Calculated properties

NiPdF6 (R-3) | Boltzmann equation in the hybrid HSE06 | HSE06 BTE fraction of phonon thermal conductivity arising from intermode tunneling at 300 K 2.56 % | average fractional linewidth Γ/ω at T = 300 K from the HSE06 phonon BTE 2.23 %
chalcopyrite CuBSe$_{2}$ | Boltzmann equation in the hybrid HSE06 | HSE06 BTE fraction of phonon thermal conductivity arising from intermode tunneling at 300 K 2.80 % | highest-to-lowest directional ratio of lattice thermal conductivity κ$_{l}$ at 300 K obtained by solving the BTE with HSE06 1.14 | lattice contribution to the thermal conductivity at 300 K, minimized over direction (Boltzmann equation, HSE06 hybrid functional) 6.22 W/(m K) | mean fractional phonon linewidth ⟨Γ/ω⟩ at T = 300 K from HSE06 1.5 % | average lattice thermal conductivity at 300 K from the Boltzmann transport equation (HSE06) 6.50 W/(m K)